| formula | symmetry | case | functional | remark | result |
|---|---|---|---|---|---|
| GaSbO4 | C2/m, no. 12 | - | SevenNet-l3i5 (machine-learned potential) | - | formation energy per atom -1.48 eV atom⁻¹ |
| AlZr | P4/nmm | - | EAM (force field) | doubtful: it relaxed to a cell whose proportions differ from the given one's by over 8% | average volume per atom 20.6 Å^3/atom |
| ordered Sn0.3Si0.7 | I-4m2, no. 119 | uniaxial [110] strain of +1.5% | SevenNet-l3i5 (machine-learned potential) | - | min. optical phonon freq. at Γ (imag. as negative) 43.36 cm-1 |
| LiSi2P3 | Imm2, no. 44 | - | PBEsol+D3(BJ) | - | calculated Eg 0.00 eV |
| TaPt5 | Cmmm, no. 65 | - | EAM (force field) | - | min. optical phonon freq. at Γ (imag. as negative) 78.56 cm-1 |
| Ti2ZnNi3Al2 | P-4m2, no. 115 | - | MACE-MPA-0 (machine-learned potential) | - | G_VRH 54.22 GPa; VRH Young's modulus 144.9 GPa; elastic constant C11 248.0 GPa; elastic constant C12 67.67 GPa; elastic constant C13 130.0 GPa; elastic constant C33 179.0 GPa |
| Cs2PdCl4 | P4/mmm | - | LAK | doubtful | electron effective mass m* 1.54 m₀ |
| ordered PbSe0.5Te0.5 | Pmmn, no. 59 | - | DFT-r2SCAN | - | average volume per atom 32.2 Å^3/atom |